Calculated properties

## single Co adatom on Cu(100) with Ru in a quarter of its top layer
DFT-PBEsol results
remark: the added element's arrangement is assumed
place-exchange energy with a surface atom: -0.432 eV

## amorphous oxide of In and Zn in the atomic ratio 5:1, In atom (bonded to 5 O at 2.09 to 2.16 Å) (the higher in coupling of 2 such), defect-free, quenched sample 4
DFT-r2SCAN results
remark: such values missed their lab check, which had only other elements; a learned potential made the glass
C_Q(¹¹⁵In): 218 MHz
quadrupolar asymmetry: 0.70

## tantalum disilicide (TaSi₂) (space group P6₂22, #180), vacancy-mediated calcium diffusion, on Si's site, paired with a vacancy of Si
RPBE on r²SCAN geometries results
remark: not checked against measurements; activation energies built on it missed their lab check
migration energy along [001]: 1.95 eV
Em (3D), upper bound: 2.17 eV
maximum saddle-point energy of the dopant-moving jumps, with the lowest dopant–vacancy pair as zero: 1.78 eV

## atomic O adsorbed on Si-terminated IrSi(011) (axes b < a < c) precovered with 2.5 OH per nm², 1.57 nm² cell
optB88-vdW//rev-vdW-DF2 results
remark: the same calculation in rev-vdW-DF2 missed its lab check on clean surfaces
formation energy ΔEf with respect to gaseous H₂O and H₂: -0.02 eV
coverage-induced change in adsorption energy from the clean surface (positive if weaker): -0.09 eV

## amorphous oxide of In and Ga in the atomic ratio 1:2, O atom (bonded to 2 In and 1 Ga at 1.88 to 2.16 Å), defect-free, quenched sample 5
HSE06 on r²SCAN geometries results
remark: such values missed their lab check; a learned potential made the glass
¹⁷O C_Q: 4.45 MHz

## zinc(II) oxide (ZnO), interstitial hydrogen complexed with substitutional nitrogen on the oxygen site, net spin 1 μB at charge +1 and 0 μB at charge 0, in a metastable form at charge +1
HISS results
remark: the carrier changes its orbital on the way; one vibration describes it poorly; such barriers missed their lab check, and real ones can be far lower
classical electron capture barrier at charge +1 from the configuration coordinate diagram: 0.82 eV
Marcus barrier for conduction-band electron capture by the +1 charge state: 0.37 eV
Marcus-theory energy barrier to hole capture, initial charge 0: 0.04 eV

## hafnium orthosilicate (HfSiO₄) (space group I4₁/amd, #141), interstitial hydrogen complexed with substitutional boron on the silicon site, charge -1, spin 1/2, about C1 symmetry, nucleus: O with 1 B at 1.44 Å and 2 Hf at 2.12 to 2.26 Å, 1.44 Å from the atom with the most spin
PBEsol on HSE06 geometries results
remark: this charge is never the stable one
isotropic part of the ¹⁷O hyperfine tensor: -35.9 MHz
A_dip(¹⁷O) (A∥ = A_iso + 2A_dip): -5.83 MHz
e²qQ/h for ¹⁷O: -3.96 MHz
Voronoi atomic spin population ρ: 0.043 electrons

## adsorbate-free Pt(111), C atom (in C4O4W; bonded to O and W; one of 4 alike) of the adsorbed product of the step W(CO)5* → W(CO)4* + CO* (earlier: W(CO)6 dissociates at its bond to CO), coverage 0.94 per nm²
r²SCAN ΔSCF on r²SCAN+rVV10 geometries results
remark: its lab check passed, but had no case like this; the program warned about the relaxation's electronic state; the product may have lower forms
C 1s BE (vs. EF, one-point calibration to experiment): 285.32 eV

## gallium(III) phosphide (GaP), substitutional hafnium on the gallium site, in its lowest form at each charge
DFT-r2SCAN results
remark: not checked against measurements
diagonal component of the isotropic elastic dipole tensor, P11 = P22 = P33 (charge state -1, EF at VBM, positive for lattice expansion): 5.7 eV

## amorphous 1:4:1 indium-gallium-zinc oxide, Ga atom (bonded to 4 O; 3.04 Å from the defect) at interstitial H (charge -1; as a hydroxyl; nearest metals Ga at 2.4 Å, Ga at 2.5 Å, Ga at 2.6 Å, Ga at 3.0 Å and In at 3.1 Å)
DFT-r2SCAN results
remark: not checked against measurements; a learned potential made the glass; metals trap two of the electrons, and in HSE06 such forms are almost never as stable as charge +1; without the cell's charged background, about 0.2 eV higher per unit of positive charge; with the core hole its sign may differ
initial-state chemical shift of the Ga 1s binding energy from its mean in the defect-free film: 0.30 eV
initial-state chemical shift of the Ga 1s XPS binding energy from the same atom's defect-free value: 0.24 eV

## an extra Ir atom in amorphous Al2SiO5, charge 0, mean over cells' lowest sites
DFT-r2SCAN results
remark: a learned potential made the glass
Bader charge of Ir: -0.29 e
total spin moment of the cell: 1 μB

## (1̄11)-oriented monoclinic HfO₂ with a bare surface, band of the antisymmetric Mo-F stretch of F bonded to Hf and Mo (one mode per cell) at the reacting site after the step MoF6 → MoF5* + F*, 1.3 nm² cell
rev-vdW-DF2 results
remark: not checked against measurements; other bonds also changed, which the equation doesn't show; the product may have lower forms; less sure, as it couples to atoms that were held
out-of-plane IR intensity per cell: 0.0 km/mol

## otherwise H-covered diamond(111), reaction SiH3* → SiH3(g) (desorption of a radical) at a surface C atom, a neighbouring C bears H, 0.88 nm² cell
r²SCAN+rVV10 results
remark: not checked against measurements
E_des: 3.01 eV

## bilayer of GaSe-type In2SSe (S-In-In-Se from the bottom) in AbbA BccB stacking, sites lettered from the bottom, anions in capitals
rev-vdW-DF2 with spin-orbit coupling results
remark: not checked against measurements
VBM relative to the vacuum level above (at 0.19 of the way from Γ to K): -5.828 eV
layer-resolved VBM weight (layer 1, numbered bottom to top): 61 %
layer-resolved VBM weight (layer 2, numbered bottom to top): 39 %
Γ-point CB edge position vs. top vacuum level: -4.780 eV
wavefunction weight on layer 1 from the bottom at the conduction band edge Ec: 34 %
wavefunction weight on layer 2 from the bottom at the conduction band edge Ec: 66 %

## reaction Pt(CH3)2(CO)2* → Pt(CH3)(CO)2* + CH3* on Si-terminated PtSi(011) (axes b < a < c) precovered with 17.7 Pt per nm², 1.58 nm² cell
optB88-vdW//rev-vdW-DF2 results
remark: the same calculation in rev-vdW-DF2 missed its lab check on clean surfaces' barriers
apparent activation barrier, referenced to the gas-phase reactant: -1.99 eV

## ditantalum nitride (Ta₂N) (space group P3̄m1, #164), isolated 1.78 nm thick (101̄0) slab, 20 atomic layers, both faces Ta-terminated and cut 0.89 Å above the next Ta layer, 300 K, current along [0001]
DFT-r2SCAN results
remark: not checked against measurements; magnetic here, unlike the bulk, perhaps spuriously; functionals differ widely on its moments
conductance per unit width in the ballistic limit (Fermi energy shifted by -0.2 eV): 14.4 G₀/nm
conductance per unit width in the ballistic limit (Fermi energy shifted by -0.1 eV): 14.5 G₀/nm
conductance per unit width in the ballistic limit (Fermi energy shifted by +0.1 eV): 13.9 G₀/nm
conductance per unit width in the ballistic limit (Fermi energy shifted by +0.2 eV): 15.0 G₀/nm

## the reaction SiH3Cl* → SiH2Cl* + H* on Si-terminated NiSi2(111) precovered with 1.7 PF3 per nm², 1.15 nm² cell
RPBE//rev-vdW-DF2 results
remark: not checked against measurements; an adsorbed state may be short-lived
ΔrE for separately adsorbed species: -0.79 eV

## the reaction TiCpCl3* → TiCpCl2* + Cl* on Al-terminated Al3Ti(110) precovered with 2.9 CH3CH(CH2)CH3 per nm², 1.4 nm² cell
harmonic transition-state theory on rev-vdW-DF2 results
remark: this method missed its lab check on clean surfaces' barriers; the program warned about an electronic state; the layer rearranges into a higher form than its reference, and a lower one may exist; the search may have missed a lower arrangement of the layer; may be too fast, as any rise to the separated fragments isn't counted
log₁₀ of the forward rate constant kf (s⁻¹) at 200 °C: 6.3
log₁₀ of the forward rate constant kf (s⁻¹) at 300 °C: 7.1
log₁₀ of the forward rate constant kf (s⁻¹) at 400 °C: 7.7

## CdTe (F-43m) with Cl on 6.25% of the Te sites (9.0×10²⁰ cm⁻³), periodic array of neutral dopants, at the undoped r2SCAN+rVV10 lattice, no spin-orbit coupling
DFT-r2SCAN results
remark: the same calculation in HSE06 missed its lab check
ΔEBM (pristine host, rigid-band model, equal electron density): 1.275 eV
rigid-band electron optical effective mass of the undoped host at equal carrier density: 0.368 m0
rigid-band unscreened plasma energy of the pristine host at equal electron density: 1.84 eV

## adsorbed layer of atomic nitrogen on the Si-terminated ZrSi₂(021) surface, axes c < a < b, 4.9 N atoms/nm²
BEEF-vdW on rescaled rev-vdW-DF2 geometries results
remark: the same calculation in rev-vdW-DF2 missed its lab check on pure metals
mean adsorption energy per N atom, N taken from gaseous NH₃ minus 3/2 H₂, negative if exothermic: 0.05 eV

## clean Si(001)-2×1, band of the Si-H stretch of SiH bonded to B, two Si and Sn (one mode per cell) at the reacting site after the step BH3(g) → BH2* + H* (at the two atoms of one dimer (bare Si and bare Sn)), 2.4 nm² cell
DFT-PBEsol results
remark: the product may have lower forms
band position (harmonic approximation): 1989 cm⁻¹

## beta-Ga2O3 (space group C2/m), S on O's site next to a vacancy of Ga, on the Ga site with 4 O neighbours at a mean 1.84 Å and the O site with 3 Ga neighbours at a mean 1.87 Å, net spin 0 μB at charge +1 and 1 μB at charge 0
DFT-HSE06 results
remark: one charge is never the lowest (negative U); the same atoms are lower as another defect; it has rearranged away from the named sites; the host also self-traps holes; such values missed their lab check
full width at half maximum of the emission band at 0 K for hole capture at charge 0: 0.55 eV

## gallium(III) nitride (GaN), missing gallium atom complexed with substitutional cadmium on the gallium site, net spin 0 μB at charge 0 and 1 μB at charge -1, in a metastable form at charge -1
HISS results
remark: the same atoms are lower as another defect; a lower electronic state was found; such values missed their lab check
Eem for electron capture at q = 0 (vertical, if radiative): 0.73 eV
E_opt (vertical), electron photoionization to the conduction band from charge -1: 2.94 eV
vertical photoluminescence energy for hole capture at charge -1: 1.12 eV
vertical optical transition energy for hole ionization at q = 0: 3.33 eV

## surface step Co(CO)₄(ads) → Co(CO)₃(ads) + CO(ads) on Al/Co-terminated CoAl(110) with a preadsorbed CH₃CH(CH₂)CH₃ coverage of 2.2 nm⁻², 0.91 nm² cell
RPBE//rev-vdW-DF2 results
apparent activation barrier, referenced to the gas-phase reactant: -2.03 eV

## osmium (Os) (space group P6₃/mmc, #194), Nᵢ diffusion, at the highest saddle for diffusion along [001], N next to 3 Os
DFT-r2SCAN results
shortest N-Os interatomic distance: 1.84 Å
distance from N to the nearest ideal Os lattice site: 1.58 Å
N hop length: 2.13 Å

## reaction Rh(C2H4)2(Cp)* → Rh(cyclo[CCHCHCHCH])(C2H4)2* + H* on Rh(111) precovered with 7.6 CO per nm², 1.57 nm² cell
RPBE//rev-vdW-DF2 results
transition-state destabilisation relative to the clean surface, both energies referenced to the gas (positive = less stable): 0.38 eV

## bare Al(111), ordered monolayer of the sulfonic acid C8H18O3S (R-SO3H → RSO3* + ½ H2, R = octyl), 4.15 molecules per nm², 2 per cell
BEEF-vdW on rev-vdW-DF2 geometries results
remark: not checked against measurements
work function Φ of the uncoated substrate: 4.27 eV

## Ta (space group Im-3m), randomly placed Pd atoms on Ta sites, 12.0 per 100 lattice sites, atoms at rest, averaged over directions
LDA + Kubo-Greenwood on PBEsol geometries results
electrical resistivity in the T → 0 limit: 46.8 μΩ-cm
ρ_res/c (c = defect concentration): 3.9 μΩ cm per % of sites

## layered hexagonal AlN (layers constrained to be planar) co-doped with 8.33% Si on the cation sublattice and 8.33% C on the anion sublattice, stress-free, one quasi-random Al44Si4C4N44 cell
DFT-PBEsol results
remark: the same calculation in HSE06 missed its lab check
calculated bandgap (counting any defect levels): 3.0 eV

## boron phosphide (BP) (space group F4̄3m, #216), carbon on a phosphorus site at a coherent twin boundary (CTB) on (111), a rotation twin, charge -1
PBEsol on rescaled r²SCAN geometries (VASP) results
remark: not checked against measurements; uncertain by about 0.005 eV from the potential step across the fault
dopant segregation energy at the site closest to the fault plane, taken from the side of the polar fault with the lower dopant energy, negative values meaning segregation is favored: 0.070 eV
minimum segregation energy over sites near the planar fault, for the side of the polar fault on which the defect has the lower energy, negative if bound to the fault: 0.007 eV

## additional germanium atom in an amorphous SiBCN matrix containing 8% hydrogen, Fermi level at mid-gap
DD-PBE0 on r²SCAN geometries results
remark: not checked against measurements; the glass is a bond-switching model; no lower charge was tried; the guest binds to a flaw of the glass in some cells
equilibrium charge state: 0.00 e

## zincblende SiGe (space group F4̄3m, #216), missing silicon atom complexed with substitutional boron on the silicon site, an ordered alloy, net spin 1 μB at charge 0 and 2 μB at charge -1
DFT-HSE06 results
remark: the spin is unsure
configuration-coordinate difference ΔQ between the q = 0 and q = -1 equilibrium geometries: 3.17 amu^½ Å
maximum displacement of any atom between the q = 0 and q = -1 geometries: 0.17 Å